We ran r²SCAN on a free-standing 2D crystal of V2S [P4/nmm] (layer count 2) and found that its density of states within about 0.2 eV of the Fermi energy is 0.701 states/eV per atom.
We ran PBEsol on a neutral Sc vacancy in Sc2Cu2Bi [P4/mbm] (30-atom cell) and found that its density of states within about 0.4 eV of the Fermi energy is 0.623 states/eV per atom.
When a neutral Na vacancy (site 2 of 2) in Na2ZnO2 [P21/c] (40-atom cell) is calculated with PBEsol (remark: doubtful: the moment doesn't fit the electron count, so bands are partly filled on this k-mesh), the cell spin magnetic moment is 0.718 μ_B and the largest single-site spin moment (m_max) is 0.057 μ_B.
When LaPtO4 [P-1] is calculated with BEEF-vdW, the density of states within about 0.4 eV of the Fermi energy is 0.569 states/eV per atom.
When the RuIrCo4 (010) surface [Amm2] (3.9 Å slab) is calculated with r²SCAN (remark: doubtful: it includes the strain energy of another functional's geometry), the surface energy per unit area is 2.69 J m-2.
We ran HSE06+D3(BJ) on a free-standing 2D crystal of Pt3TeS2Se3 [Cm] (layer count 2) (remark: doubtful) and found that its VBM depth below vacuum is 5.14 eV.
We ran PBEsol on Fe3Pt2Ni [C2/m] and found that its bulk modulus is 225 GPa.
When Re substituting for Ta in TaNbO5 [Cc] (1 in 4) is calculated with DD-RSH-CAM, the calculated max. energy gap near E_F is 2.754 eV, the calculated highest occupied to lowest unoccupied eigenvalue gap is 2.754 eV and the cell spin magnetic moment is 2 μ_B.